Simulation summary

According to PBE, aluminum scandium oxide (AlScO3) (space group C2/m, No. 12) has a calculated bandgap of 4.24 eV.

According to PBEsol, cobalt zinc telluride (CoZnTe2) (space group R3m, No. 160) ([1-100] axis strained uniaxially by -1.5%) has a lattice constant a of 4.099 angstrom, a lattice constant c of 20.32 angstrom, a crystallographic density D_x of 6.325 g/cm³, a mean nearest-neighbour distance of 2.497 angstrom, a min. Te–1NN distance of 2.466 angstrom and a longest center-to-vertex distance in the Te coordination polyhedron of 2.628 angstrom.

In experiments on Fe (Im-3m), the saturation moment per atom is 2.2 μB (bcc). According to PBE, bcc Fe (space group Im-3m, No. 229) has a net spin moment of 2.13 Bohr magnetons per atom.

According to r²SCAN, rock-salt SrS (space group Fm-3m, No. 225) ([001] axis strained uniaxially by +1%) (remark: doubtful) has a m_e* of 0.42 mₑ.

According to HSE06@PBE, AlB2N3 (space group Cmcm, No. 63) (under 2 GPa) has a calculated smallest valence-to-conduction band gap at the same k-point of 4.221 eV.

At the HSE06@PBE level, hafnium tin oxide (HfSn3O8) (space group P-42m, No. 111) (under 4 GPa) shows a calculated smallest valence-to-conduction band gap at the same k-point of 3.524 eV.

According to r²SCAN, zirconium titanium niobium silicide (ZrTi2NbSi8) (space group Pm, No. 6) ([100] axis strained uniaxially by -2%) has an electronic density of states near the Fermi level (within about 0.4 eV) of 0.317 states/eV per atom, an energy relative to the unstrained structure of 4.209 meV per atom and a uniaxial tensile stress (negative in compression) of -4.535 GPa.

According to PBEsol, Al3As2Sb (space group P3m1, No. 156) has an enthalpy of formation of -0.29 eV atom⁻¹.

According to LDA, NbWSe2Te2 (space group P3m1, No. 156) has an electronic density of states near the Fermi level (within about 0.2 eV) of 0.586 states/eV per atom.

At the PBEsol level, a 2D sheet of SnPbSSe shows a calculated smallest valence-to-conduction band gap at the same k-point of 0.839 eV.

According to PBEsol, geikielite (MgTiO3) (space group R-3, No. 148) (under 2.5 GPa) has a dilatation ΔV/V of -1.396 %.

At the RPBE level, lanthanum gold cobalt germanide (LaAuCoGe2) (space group I-4m2, No. 119) shows a net spin moment of 0.29 Bohr magnetons per atom.

According to PBE, In4NSb3 (space group Amm2, No. 38) has an electronic density of states near the Fermi level (within about 0.2 eV) of 0.288 states/eV per atom.

At the GFN1-xTB (tight binding) level, WNbS2Se2 (space group P3m1, No. 156) (remark: without LO-TO splitting) shows a highest-frequency Γ mode without LO–TO splitting of 408 cm^-1.

According to MS2, LaCo2As2 (space group I4/mmm) (+3% biaxial strain in the (001) plane) has an electronic density of states at the Fermi level N(E_F) of 0.392 states/eV per atom, an electron spin polarization in an energy window around E_F of -2.18 % and a largest atomic spin magnetic moment of 0.989 Bohr magnetons.

At the PBEsol level, TaCrN2 (space group P4/mmm) shows an average volume per atom of 9.7 Å^3/atom.

According to PBEsol, MgGe2ZnO4 (space group P3m1) (on the lattice of MgCd2ZnO4) has a m_e* of 0.61 mₑ.

In experiments on CuGaSe2 (I-42d), a = 5.618, c = 11.01 Å (chalcopyrite, 298 K) and the density is 5.56 g/cm³ (chalcopyrite). According to PBEsol, chalcopyrite CuGaSe2 has a lattice constant a of 5.575 angstrom, a lattice constant c of 11.08 angstrom, a crystallographic density D_x of 5.616 g/cm³, a mean nearest-neighbour distance of 2.397 angstrom, a min. Ga–1NN distance of 2.434 angstrom and a longest center-to-vertex distance in the Ga coordination polyhedron of 2.434 angstrom.

At the vdW-DF level, the Hf-Nb compound HfNb (space group P21/m, No. 11) shows a K_0 of 126 GPa.

According to PBE, tantalum niobium phosphide (TaNb4P5) (space group P-6m2, No. 187) ((0001) biaxial strain, ε = -2%) has an average volume per atom of 15.6 Å^3/atom.

According to PBE, the Co-Ni-Al compound CoNiAl2 (space group P2/m, No. 10) ((010) biaxial strain, ε = +0.75%) has an electronic density of states near the Fermi level (within about 0.2 eV) of 0.684 states/eV per atom, an average v_F of 3.413 10⁵ m/s, an electron spin polarization in an energy window around E_F of -39.25 %, a largest atomic spin magnetic moment of 0.797 Bohr magnetons, an energy relative to the unstrained structure of 0.966 meV per atom and a mean in-plane stress σ_∥ (positive = tensile) of 1.837 GPa.

According to HSEsol, NaCoF4 (space group Cmmm) (-1.5% biaxial strain in the (001) plane) has a net spin moment of 0.67 Bohr magnetons per atom.

According to r²SCAN, lead zirconium tin oxide (Pb2ZrSnO6) (space group Pmm2, No. 25) ([100] axis strained uniaxially by +0.75%) has an average volume per atom of 14.3 Å^3/atom.

At the MS2 level, hafnium zirconium oxide (Hf3ZrO8) (space group P-4m2, No. 115) ((001) biaxial strain, ε = -1.2%) shows a m_e* of 1.03 mₑ.